We ran r2SCAN ΔSCF on r2SCAN+rVV10 geometries on a surface Ti atom (bonded to 7 Si, and to O and C of the adsorbate; level with the adsorbate-free surface's top heavy atom; one of 2 alike) beside intact adsorbed dicobalt hexacarbonyl tert-butylacetylene on TiSi$_{2}$(001) (Strukturbericht C54, clean surface) (adsorbate coverage of 0.64 per nm²) (remark: its lab check passed, but had no case like this; the thin slab distorts; the surface is metastable, as it has a lower form; partly dissociated, with a bond stretched by over 18%) and found that its ΔBE(Ti 2p3/2) vs. the substrate peak is 0.66 eV, its initial-state contribution to the Ti 2p3/2 core-level shift relative to the substrate peak is 0.90 eV and its ΔBE_final(Ti 2p3/2) vs. substrate peak is -0.24 eV.
When P substituting for O in ZnO (using elemental reference phases for the atomic chemical potentials) is calculated with HSE06 (remark: an unsure finite-size correction; not checked against measurements), the defect formation energy at mid-gap is 4.28 eV, the stable charge state q at midgap E$_{F}$ is 5 e and the formation energy E$_{f}$ of the defect with charge +5 for a Fermi level at the top of the valence band is -2.08 eV.
When gaseous SiCl2(py) (name: dichloro(pyridine)silicon) is calculated with binary-encounter-Bethe (BEB) theory on G0W0 levels//ωB97X-D3(BJ) (remark: not checked against measurements), the electron energy at the ionization cross section maximum is 68 eV.
When Pd substituting for Mo in 2H-MoTe$_{2}$ (P6$_{3}$/mmc, no. 194) is calculated with r2SCAN+rVV10 (remark: this charge state isn't settled), the palladium Bader net charge at a total defect charge of 0 is -0.21 e, the palladium Bader net charge at a total defect charge of -1 is -0.22 e and the palladium Bader net charge at a total defect charge of -2 is -0.24 e.
We ran RPBE//r2SCAN+rVV10 on the reaction O-H* + AlMeCl2 → O-AlCl2* + CH4 (first ligand exchange) on hydroxylated α-Al2O3(0001), with 15.3 bridging OH per nm² (1.37 nm² cell) (remark: r2SCAN+rVV10 missed its lab check on barriers) and found that its E(TS) − E(adsorbed reactants) is 0.83 eV, its energy of the transition state with respect to the infinitely separated reactants is -0.01 eV and its back-reaction barrier from the surface-bound products is 1.99 eV.
When Br-covered Ru(10$\bar{1}$0) at a coverage of 17.4 Br atoms/nm², starting from the clean surface (surface unit cell of 0.92 nm²) is calculated with RPBE//r2SCAN+rVV10 (remark: a lower structure may exist; a rebuilt layer, which a real surface needn't reach; its electronic state is in doubt; r2SCAN+rVV10 missed its lab check on level shifts; r2SCAN+rVV10's magnetism here may be an artefact), the φ is 6.00 eV and the change in work function from the unmodified surface is 1.44 eV.
When V_O defect in amorphous In-Al-Zn oxide, In/Al/Zn = 3/1/2 is calculated with DD-PBE0 (remark: a learned potential made the glass; not checked against measurements), the SD over sites of the lowest one-hop vacancy diffusion barrier, charge state +2 is 0.23 eV.
When an O atom (bonded to 2 In, 1 Ga and 1 Zn; 2.99 Å from the defect) at an O vacancy holding two H (charge 0; as two H on metals; the missing O was bonded to 2 Ga and 1 Zn; nearest metals Zn at 1.7 Å, Ga at 1.9 Å, Ga at 2.1 Å, Ga at 3.1 Å and Zn at 3.3 Å) in amorphous In-Ga-Zn oxide (In:Ga:Zn = 1:2:1) is calculated with r2SCAN (remark: not checked against measurements; a learned potential made the glass; with the core hole its sign may differ), the O 1s BE shift (initial state only) vs. mean O BE of the defect-free film is 0.12 eV and the initial-state O 1s core-level binding energy shift relative to the same atom in the defect-free structure is 0.18 eV.
We ran r2SCAN+rVV10 on Sn substituting for Sb in Al$_{2}$SbAs (P$\bar{4}$m2, no. 115) (atomically ordered alloy) and found that its tin Bader net charge at a total defect charge of 0 is -1.69 e and its tin Bader net charge at a total defect charge of -1 is -2.06 e.
When the loss of one H atom from adsorbed CH$_{3}$N(C)CHCH(O)N(CH$_{3}$)CH$_{3}$ to the Co(0001) surface, leaving CH$_{3}$N(C)CHCH(O)N(CH$_{2}$)CH$_{3}$* and H* is calculated with harmonic transition-state theory on r2SCAN+rVV10//rev-vdW-DF2 (remark: the same calculation in rev-vdW-DF2 missed its lab check on barriers; its magnetic state may differ from rev-vdW-DF2's), the lg(k$_{fwd}$/s⁻¹) at 200 °C is 2.5, the lg(k$_{fwd}$/s⁻¹) at 300 °C is 4.3, the lg(k$_{fwd}$/s⁻¹) at 400 °C is 5.6 and the log₁₀(k_−1/s⁻¹), reverse step, per site with θ = 1 for each reacting adsorbate, T = 300 °C is 3.7.
When Si$_{2}$Cl$_{6}$(a) → SiCl$_{2}$SiCl$_{3}$(a) + Cl(a) on Si-terminated NbSi$_{2}$(10$\bar{1}$2) predosed to a coverage of 5.2 Br atoms/nm² (1.53 nm² surface supercell) is calculated with rev-vdW-DF2 (remark: this method missed its lab check on clean surfaces' barriers; DFT didn't follow the whole path; it binds differently on the clean surface), the ΔE$_{a}$,app (covered − clean), with gas-phase reference states is 0.62 eV.
When the aqueous cleavage of the Y-O bond of Y(OH)2(H2O)-OSi(OH)3 (a cluster model of a silicate of Y) by H3PO4 (3 further explicit waters, etchant at 1 mol/L, a path on which the metal first binds the new group) is calculated with PBE0-D3(BJ)/SMD//B3LYP-D4 (remark: this method missed its lab check; includes the metal's uptake of water; the metal may hold too few waters; forms with a further bridge, which can be much lower, were left out), the complexation free energy at 25 °C (reactant complex minus separated reactants) is -107.8 kJ mol⁻¹, the ΔG‡(TS2) with respect to the separated reactants for Y–O bond formation at 25 °C is -111.7 kJ mol⁻¹ and the G(INT2) − G(separated reactants) at 25 °C (bond intact, new non-aqua ligand on the metal) is -135.8 kJ mol⁻¹.